Crystal & Symmetry & System & Theory & Remark & Result \\
\hline
(100) murdochite-type Ni$_6$MnO$_8$ surface & Fm$\bar{3}$m, cubic & - & r2SCAN+U & - & surface energy 1.2 J/m2 \\
ThMnSi$_2$ & Cmcm, orthorhombic & - & r2SCAN & - & largest atomic moment 3.04 μB; magnetisation 0.00 T; size of the spin polarisation at Fermi level 0.00 %; lead of parallel spins over the best other order -21 meV per magnetic atom \\
manganocolumbite (manganese(II) niobate) & - & (211) face & r2SCAN & - & surface energy 1.0 J/m2 \\
AlSi$_2$P & I$\bar{4}$2d, tetragonal & - & HSE06 & - & theoretical band gap 1.2 eV \\
NaCl-type magnesium telluride & - & - & r2SCAN & - & shear modulus 34 GPa; Young's modulus 83.1 GPa \\
NaNbS$_6$ & Cc, monoclinic & - & HSE06 & - & theoretical least direct gap 2.58 eV \\
(010) SrSi$_7$P$_{10}$ surface & P1, triclinic & - & r2SCAN & may be polar & surface energy 0.8 J/m2 \\
(101) Na$_2$MnSnS$_4$ surface & I$\bar{4}$, tetragonal & - & r2SCAN & - & surface energy 0.4 J/m2 \\
Nb$_7$V & I4/mmm, tetragonal & - & r2SCAN & - & energy of formation 0.0 eV/atom \\
(114) Fe$_5$SiB$_2$ surface & I4/mcm, tetragonal & - & r2SCAN & - & surface energy 2.5 J/m2 \\
AlSI & P2$_1$/m, monoclinic & - & HSE06 & - & theoretical band gap 2.5 eV \\
Li$_2$Ga$_7$ & Cm, monoclinic & - & HSE06 & - & theoretical band gap 0.3 eV \\